First-principles data

According to ωB97X-D3(BJ), the gas-phase ligand exchange Sb(N(CH3)2)3 + BH3 → SbH(N(CH3)2)2 + BH2N(CH3)2 has a r_Sb–H (new bond in product 1) of 1.71 Å, a Mayer bond index for the Sb-H bond formed in the first product of 0.96, a partial atomic charge (Hirshfeld) on Sb in product 1 of 0.37 e, a B-N bond length in the second product (bond formed by the reaction) of 1.39 Å, a Mayer bond index for the B-N bond formed in the second product of 1.45 and a Hirshfeld atomic charge of B in the second reaction product of 0.10 e.